Computed values

At the PET-OMAD-S (machine-learned potential) level, Ag5Sn (space group C2/m) shows a shear modulus (Hill average) of 20.63 GPa, a Young's modulus (Hill average) of 57.68 GPa, a Poisson's ratio (Hill average) of 0.398, a longitudinal speed of sound in a polycrystal of 3.433 km/s, a transverse speed of sound in a polycrystal of 1.414 km/s and an elastic Debye temperature of 183.0 K.

At the PET-OMat-S+D3(BJ) (machine-learned potential) level, Ag6Ga4Al2Se5S7 (space group #1) shows a shear modulus (Hill average) of 17.24 GPa, a Young's modulus (Hill average) of 46.47 GPa, a highest zone-centre vibration of the computed cell of 430.5 cm⁻¹, an energy of mixing from Ag3Ga2AlSe6 and Ag3Ga2AlS6 in the I-4 structure of 5.662 meV/atom, a Poisson's ratio (Hill average) of 0.347 and a longitudinal speed of sound in a polycrystal of 3.859 km/s.

At the PET-OMAD-S (machine-learned potential) level, TaAu4 (space group #139) shows a shear modulus (Hill average) of 33.12 GPa, a Young's modulus (Hill average) of 93.35 GPa, an elastic constant C11 of 203.3 GPa, an elastic constant C12 of 146.1 GPa, an elastic constant C13 of 162.1 GPa and an elastic constant C33 of 196.2 GPa.

According to EAM (force field), Pd4Ag5 (space group #139) has a shear modulus (Hill average) of 38.07 GPa, a Young's modulus (Hill average) of 104.6 GPa, an elastic constant C11 of 201.6 GPa, an elastic constant C12 of 87.71 GPa, an elastic constant C13 of 123.7 GPa and an elastic constant C33 of 166.0 GPa.

At the PET-OMat-S (machine-learned potential) level, ordered Zn0.3Cd0.5Hg0.2Se0.2Te0.8 (space group #6) shows a shear modulus (Hill average) of 15.58 GPa, a Young's modulus (Hill average) of 41.02 GPa, a highest zone-centre vibration of the computed cell of 176.9 cm⁻¹, an energy of mixing from Cd4HgSeTe4 and Zn4HgSeTe4 in the R3m structure of 9.863 meV/atom, a Poisson's ratio (Hill average) of 0.316 and a longitudinal speed of sound in a polycrystal of 3.142 km/s.

At the PBEsol level, RbLiSnCl6 (space group #149) shows a shear modulus (Hill average) of 6.23 GPa, a Young's modulus (Hill average) of 16.26 GPa, an elastic constant C11 of 26.01 GPa, an elastic constant C12 of 10.72 GPa and an elastic constant C13 of 9.32 GPa.

At the EAM (force field) level, CoCuAgAl2 (space group #63) shows a shear modulus (Hill average) of 38.33 GPa, a Young's modulus (Hill average) of 103.7 GPa, a highest zone-centre vibration of the computed cell of 293.6 cm⁻¹, an energy of mixing from CoCu2Al2 and CoAg2Al2 in the I4/mmm structure of 11.56 meV/atom, a Poisson's ratio (Hill average) of 0.352 and a longitudinal speed of sound in a polycrystal of 5.130 km/s.

According to PET-OMat-S (machine-learned potential), PbSiGe6 (space group #82) has a shear modulus (Hill average) of 34.39 GPa, a Young's modulus (Hill average) of 84.66 GPa, a highest zone-centre vibration of the computed cell of 337.3 cm⁻¹, a Poisson's ratio (Hill average) of 0.231, a longitudinal speed of sound in a polycrystal of 4.239 km/s and a transverse speed of sound in a polycrystal of 2.507 km/s.

At the PET-OMat-S (machine-learned potential) level, LaAuInGa2 (space group Imm2) shows a shear modulus (Hill average) of 29.30 GPa, a Young's modulus (Hill average) of 77.27 GPa, a Poisson's ratio (Hill average) of 0.318, a longitudinal speed of sound in a polycrystal of 3.569 km/s, a transverse speed of sound in a polycrystal of 1.842 km/s and an elastic Debye temperature of 216.9 K.

At the MACE-MPA-0 (machine-learned potential) level, ordered Li2BeSn0.25Ge0.75 (space group #215) shows a shear modulus (Hill average) of 48.20 GPa, a Young's modulus (Hill average) of 113.1 GPa, a highest zone-centre vibration of the computed cell of 460.6 cm⁻¹, an energy of mixing from Li2BeSn and Li2BeGe in the F-43m structure of 6.369 meV/atom, a Poisson's ratio (Hill average) of 0.173 and a longitudinal speed of sound in a polycrystal of 5.887 km/s.

At the PET-MAD-S 1.6 (machine-learned potential) level, W2Rh3Zn (space group #123) shows a shear modulus (Hill average) of 103.4 GPa, a Young's modulus (Hill average) of 269.5 GPa, an elastic constant C11 of 428.5 GPa, an elastic constant C12 of 94.17 GPa, an elastic constant C13 of 180.1 GPa and an elastic constant C33 of 296.8 GPa.

At the PET-OMat-S (machine-learned potential) level, ordered Ga0.2Al0.8As0.2Sb0.8 (space group #44) shows a shear modulus (Hill average) of 29.70 GPa, a Young's modulus (Hill average) of 74.28 GPa, a Poisson's ratio (Hill average) of 0.251, a Vickers hardness (empirical estimate) of 4.485 GPa, a longitudinal speed of sound in a polycrystal of 4.578 km/s and a transverse speed of sound in a polycrystal of 2.641 km/s.